Q: What does PBE give for Ce2ScB5 (space group Pmma)?
A: The formation energy is -0.56 eV/atom.

Q: What does HSE06 give for Ca2Bi (space group I4/mmm)?
A: The computed least direct gap is 0.69 eV.

Task: estimate the r²SCAN result for BeCoO3 (space group R3m).
Answer: formation energy -1.73 eV/atom

Q: What does r²SCAN give for Tl2HgGeSe4 (space group I-42m)?
A: The formation energy is -0.41 eV/atom.

Q: What does HSE06 give for SiH3(NH2) (space group Cmc2_1)?
A: The computed least direct gap is 6.07 eV.

Q: What does r²SCAN give for Li6NiN3 (space group Cmcm)?
A: The volume is 10.3 Å³/atom.

Q: What does r²SCAN give for GdRu3Si2 (space group P6/mmm)?
A: The shear modulus is 89 GPa and the Young's modulus is 231 GPa.

Task: estimate the HSE06 result for TlCdBr3 (space group Pnma).
Answer: computed least direct gap 3.63 eV

Q: What does r²SCAN give for Os4Pt (space group P6_3/mmc)?
A: The magnetic moment is 0.00 μB/atom.

Task: estimate the HSE06 result for Rb2Pb2Se3 (space group R3).
Answer: computed least direct gap 2.34 eV

Task: estimate the r²SCAN result for NH4HPI3 (space group P-1).
Answer: density 3.13 g/cm³, energy above competing phases 24 meV/atom and cohesive energy 2.67 eV/atom

Task: estimate the r2SCAN+rVV10 result for lanthanum diiodide (space group P6_3/mmc).
Answer: magnetic moment 0.00 μB/atom